Calculated properties

Crystal & Space group & Case & Method & −ΔE_rxn for H2 uptake [eV per molecule] & First-step gravimetric H2 capacity [%] & −ΔE_rxn for O2 uptake [eV per molecule] & First-step gravimetric O2 capacity [%] \\
\hline
PbPt2Sm3Y2 & I-42m & species: H2 O2 & DFT-r2SCAN & 2.09 & 0.22 & 12.49 & 2.6 \\